CsF6InPb2 in R3 | DFT (PBE) (remark: doubtful; without LO-TO splitting) | ω_max(Γ) 374 cm-1